Computed values

Calculations on an O atom (bonded to 2 Ga and 1 Zn at 1.84 to 1.98 Å) (the higher in coupling of 2 such) in amorphous-phase InGaZnO4 (quenched structure 7, no defects) with r2SCAN with semicore states (remark: such values missed their lab check; a learned potential made the glass) yield a quadrupole coupling C_Q of ¹⁷O of 6.11 MHz.